Simulation summary

BEEF-vdW on rev-vdW-DF2 geometries run on clean monoclinic HfO2(-111), ordered monolayer of the thiol C18H38S (R-SH → RS* + H*, R = octadecyl, H* on a surface anion), grafting density 2.29 molecules/nm², 1 per simulation cell (remark: this kind of calculation missed its lab check; such changes were mostly too negative) finished: work function change upon coating (vacuum level shift, no band bending) = -0.81 eV
rev-vdW-DF2 run on clean copper (100) surface, ordered monolayer of the phosphonic acid C10H6F17O3P (R-PO(OH)2 → RPO3H* + ½ H2, R = 1H,1H,2H,2H-perfluorodecyl), grafting density 2.63 molecules/nm², 1 per simulation cell (remark: this kind of calculation missed its lab check; such changes were mostly too negative) finished: ΔΦ = 0.27 eV
BEEF-vdW on rev-vdW-DF2 geometries run on clean ruthenium (0001) surface, ordered monolayer of the sulfonic acid C4H10O3S (R-SO3H → RSO3* + ½ H2, R = butyl), grafting density 3.97 molecules/nm², 1 per simulation cell (remark: this kind of calculation missed its lab check; such changes were mostly too negative) finished: ΔΦ = -2.69 eV
optB88-vdW on rev-vdW-DF2 geometries run on clean iridium (111) surface, ordered monolayer of the phosphonic acid C12H27O3P (R-PO(OH)2 → RPO3H* + ½ H2, R = dodecyl), grafting density 5.24 molecules/nm², 1 per simulation cell (remark: this kind of calculation missed its lab check; such changes were mostly too negative; noisy by about 0.05 eV) finished: ΔΦ = -2.74 eV
rev-vdW-DF2 run on clean monoclinic WO3(001), ordered monolayer of the phosphonic acid C2H7O3P (R-PO(OH)2 → RPO3H* + H*, R = ethyl, H* on a surface anion), grafting density 3.69 molecules/nm², 2 per simulation cell (remark: this kind of calculation missed its lab check; such changes were mostly too negative; protons moved, so the layer isn't quite the equation's product) finished: work function change upon coating (vacuum level shift, no band bending) = -1.81 eV
rev-vdW-DF2 run on bare Cu2O(111), ordered monolayer of the amine C8H19N (R-NH2 → RNH2*, R = octyl), 3.23 molecules per nm², 1 per cell (remark: this kind of calculation missed its lab check; such changes were mostly too negative; a non-stoichiometric surface may be more stable; includes a rearrangement of the surface) finished: work function change upon coating (vacuum level shift, no band bending) = -2.46 eV
optB88-vdW on rev-vdW-DF2 geometries run on (111)-oriented silicon passivated with one hydrogen atom on each topmost atom, ordered monolayer of the alkene C20H40 (Si-H* + R-CH=CH2 → Si-CH2CH2R*, R = octadecyl), grafting density 5.21 molecules/nm², 2 per simulation cell (remark: this kind of calculation missed its lab check; such changes were mostly too negative) finished: work function change upon coating (vacuum level shift, no band bending) = -0.92 eV
rev-vdW-DF2 run on uncoated TiN(100) substrate, ordered monolayer of the phosphonic acid C2H7O3P (R-PO(OH)2 → RPO3H* + ½ H2, R = ethyl), grafting density 3.2 molecules/nm², 2 per simulation cell (remark: this kind of calculation missed its lab check; such changes were mostly too negative) finished: ΔΦ = 0.34 eV
BEEF-vdW on rev-vdW-DF2 geometries run on clean alpha-Al2O3 (0001), ordered monolayer of the carboxylic acid C11H5F17O2 (R-COOH → RCOO* + H*, R = 1H,1H,2H,2H-perfluorodecyl, H* on a surface anion), grafting density 3.41 molecules/nm², 2 per simulation cell (remark: this kind of calculation missed its lab check; such changes were mostly too negative; includes a rearrangement of the surface) finished: work function change upon coating (vacuum level shift, no band bending) = 0.73 eV
rev-vdW-DF2 run on clean platinum (111) surface, ordered monolayer of the thiol C4H10S (R-SH → RS* + ½ H2, R = butyl), grafting density 3.75 molecules/nm², 1 per simulation cell (remark: this kind of calculation missed its lab check; such changes were mostly too negative) finished: ΔΦ = -2.08 eV
BEEF-vdW on rev-vdW-DF2 geometries run on clean molybdenum (110) surface, ordered monolayer of the sulfonic acid C18H38O3S (R-SO3H → RSO3* + ½ H2, R = octadecyl), grafting density 3.58 molecules/nm², 1 per simulation cell (remark: this kind of calculation missed its lab check; such changes were mostly too negative) finished: ΔΦ = -2.54 eV
BEEF-vdW on rev-vdW-DF2 geometries run on clean tungsten (110) surface, ordered monolayer of the phosphonic acid C18H39O3P (R-PO(OH)2 → RPO3* + H2, R = octadecyl), grafting density 3.54 molecules/nm², 1 per simulation cell (remark: this kind of calculation missed its lab check; such changes were mostly too negative) finished: ΔΦ = -1.47 eV
rev-vdW-DF2 run on bare wurtzite ZnO(10-10), ordered monolayer of the phosphonic acid C4H11O3P (R-PO(OH)2 → RPO3H* + H*, R = butyl, H* on a surface anion), 2.39 molecules per nm², 2 per cell (remark: this kind of calculation missed its lab check; such changes were mostly too negative; protons moved, so the layer isn't quite the equation's product) finished: work function change upon coating (vacuum level shift, no band bending) = -0.45 eV
optB88-vdW on rev-vdW-DF2 geometries run on clean cobalt (0001) surface, ordered monolayer of the amine C12H27N (R-NH2 → RNH2*, R = dodecyl), grafting density 4.76 molecules/nm², 1 per simulation cell (remark: this kind of calculation missed its lab check; such changes were mostly too negative; noisy by about 0.05 eV) finished: ΔΦ = -2.96 eV
rev-vdW-DF2 run on bare anatase TiO2(101) slab, ordered monolayer of the amine C12H27N (R-NH2 → RNH2*, R = dodecyl), grafting density 5.17 molecules/nm², 2 per simulation cell (remark: this kind of calculation missed its lab check; such changes were mostly too negative) finished: work function change upon coating (vacuum level shift, no band bending) = -2.89 eV
optB88-vdW on rev-vdW-DF2 geometries run on clean gold (111) surface, ordered monolayer of the carboxylic acid C19H38O2 (R-COOH → RCOO* + ½ H2, R = octadecyl), grafting density 5.49 molecules/nm², 2 per simulation cell (remark: this kind of calculation missed its lab check; such changes were mostly too negative; noisy by about 0.05 eV; without the herringbone reconstruction) finished: ΔΦ = -0.96 eV
optB88-vdW on rev-vdW-DF2 geometries run on clean tantalum (110) surface, ordered monolayer of the thiol C6H6S (R-SH → RS* + ½ H2, R = phenyl), grafting density 5.21 molecules/nm², 2 per simulation cell (remark: this kind of calculation missed its lab check; such changes were mostly too negative; noisy by about 0.05 eV) finished: ΔΦ = -2.14 eV
BEEF-vdW on rev-vdW-DF2 geometries run on clean silver (111) surface, ordered monolayer of the thiol C2H6S (R-SH → RS* + ½ H2, R = ethyl), grafting density 5.56 molecules/nm², 2 per simulation cell (remark: this kind of calculation missed its lab check; without the metal adatoms that real thiolates bind; such changes were mostly too negative) finished: ΔΦ = -0.36 eV
optB88-vdW on rev-vdW-DF2 geometries run on β-Si3N4(0001) with 6.0 OH and 6.0 NH per nm², ordered monolayer of the silanetriol C11H26O3Si (O-H* + R-Si(OH)3 → O-Si(OH)2R* + H2O, R = undecyl), 4 molecules per nm², 2 per cell (remark: this kind of calculation missed its lab check; such changes were mostly too negative; the silanes aren't cross-linked) finished: work function change upon coating (vacuum level shift, no band bending) = -1.65 eV
rev-vdW-DF2 run on clean monoclinic ZrO2(-111), ordered monolayer of the thiol C18H38S (R-SH → RS* + H*, R = octadecyl, H* on a surface anion), grafting density 4.51 molecules/nm², 2 per simulation cell (remark: this kind of calculation missed its lab check; such changes were mostly too negative; protons moved, so the layer isn't quite the equation's product) finished: work function change upon coating (vacuum level shift, no band bending) = -0.54 eV